DFT results

Formula	Space group	Case	Method	Remark	Result
LiAlPI	R3m	Mg substituting for Li, 1 in 7	DFT-LDA	-	DOS within ~0.4 eV of EF 0.192 states/eV per atom
Ti3Ta2Si3	Ama2	As substituting for Si (site 3 of 3), 1 in 12	rev-vdW-DF2	-	DOS within ~0.4 eV of EF 0.776 states/eV per atom
Al1 Fe3 H1	Pm3̄m	cadmium dopant on an aluminum site (Cd_Al), 25% Cd	DFT (PBEsol)	-	DOS within ~0.4 eV of EF 0.678 states/eV per atom; spin polarization around the Fermi energy -64.16 %; net magnetic moment of the simulation cell (spin only) 25.34 Bohr magnetons; max. atomic spin moment ms 2.129 Bohr magnetons
Mo1 Se1 Te1	-	sheet	DFT (PBEsol)	-	DOS within ~0.4 eV of EF 0.270 states/eV per atom; mixing energy relative to isostructural MoTe₂ and MoSe₂ sheets -46.80 meV/atom
Co1 Ni2 Ru1 Si8	Cmmm	silver dopant on a nickel site (Ag_Ni), 1 in 4	r2SCAN meta-GGA	-	DOS within ~0.4 eV of EF 0.229 states/eV per atom
beta-Ag₂Te	-	-	r2SCAN+D4	doubtful	DOS within ~0.4 eV of EF 0.042 states/eV per atom
Co2NiSi6	P-3m1	-	RPBE	-	DOS within ~0.4 eV of EF 0.241 states/eV per atom
Ru2 Si2 Y1	I4/mmm	hafnium dopant on an yttrium site (Hf_Y), 1 in 5	WC	-	DOS within ~0.4 eV of EF 0.482 states/eV per atom
Ba3N	P63/mcm	Y substituting for Ba, 1 in 18	BLYP	-	DOS within ~0.4 eV of EF 0.729 states/eV per atom
InGaSb2	R3m	Pb substituting for Ga (site 1 of 2), 12.5% Pb	DFT (PBE)	-	DOS within ~0.4 eV of EF 0.118 states/eV per atom
Co1 Ni1 Pd2	Cmmm	-	DFT (PBEsol)	-	DOS within ~0.4 eV of EF 1.345 states/eV per atom; spin polarization around the Fermi energy -65.55 %; max. atomic spin moment ms 1.924 Bohr magnetons
As3 Mg2 Sn2	R3m	-	DFT (PBE)	-	DOS within ~0.4 eV of EF 0.374 states/eV per atom
C1 Ge1 Si2	R3m	under +0.5% of biaxial strain in the (0001) plane (on the ordered crystal's own axes)	SCAN	-	DOS within ~0.4 eV of EF 0.169 states/eV per atom
Mo1 Si8 W3	P2/m	arsenic dopant on a silicon site (As_Si) (site 4 of 4), 1 in 16	r2SCAN+rVV10	-	DOS within ~0.4 eV of EF 0.153 states/eV per atom
HfZrMo4	F-43m	Cr substituting for Mo, 6.25% Cr	DFT (PBE)	-	DOS within ~0.4 eV of EF 0.634 states/eV per atom
Ge2 Hf1 Si6 Ti2 Zr1	C2	-	r2SCAN meta-GGA	-	DOS within ~0.4 eV of EF 0.323 states/eV per atom; ΔE_mix vs. C2 HfTiGeSi₃ and C2 ZrTiGeSi₃ 0.160 meV/atom
Br2 Co1 Cr1 S2	-	neutral cobalt vacancy (V_Co) in a sheet, 36-atom cell	DFT (PBEsol)	-	DOS within ~0.4 eV of EF 0.393 states/eV per atom; spin polarization around the Fermi energy 34.06 %; max. atomic spin moment ms 2.498 Bohr magnetons
alpha-Zr	P63/mmc	neutral Zr vacancy, 36-atom cell	DFT (PBEsol)	-	DOS within ~0.4 eV of EF 1.114 states/eV per atom
Al3 Rh1	Pm3̄m	silicon dopant on an aluminum site (Si_Al), 1 in 24	DFT (PBE)	-	DOS within ~0.4 eV of EF 0.330 states/eV per atom
CoNiSi2	Pmn21	Zn substituting for Ni, 25% Zn	DFT (PBEsol)	-	DOS within ~0.4 eV of EF 0.336 states/eV per atom
Cu1 W1	P4/mmm	neutral hydrogen interstitial (Hᵢ), 32-atom cell	vdW-DF-cx	-	DOS within ~0.4 eV of EF 0.652 states/eV per atom
Ca1 Ge1 Pb1	F4̄3m	-	r2SCAN meta-GGA	-	DOS within ~0.4 eV of EF 0.551 states/eV per atom
N1 Ti1	-	selenium dopant on a nitrogen site (Se_N), 1 in 16	DFT (PBEsol)	-	DOS within ~0.4 eV of EF 0.415 states/eV per atom
L12-ordered CuPt₃	-	-	DFT (PBE)	-	DOS within ~0.4 eV of EF 0.874 states/eV per atom; ħω_p (directional average) 6.279 eV; (ρλ)_avg over directions 7.112 10⁻¹⁶ Ω m²; mixing energy relative to Pt and Cu in the Fm3̄m structure -115.6 meV/atom